First-principles data

C1 N1 Ta1 Ti1 (space group P4/mmm)
functional: DFT (r2SCAN)
unit cell dimension a: 3.082 angstrom
lattice parameter c: 4.376 angstrom
density ρ: 10.18 g cm⁻³
mean nearest-neighbor separation: 2.179 angstrom
shortest C–neighbor distance in the first coordination shell: 2.179 angstrom
longest C–X distance (X = first-shell neighbor): 2.188 angstrom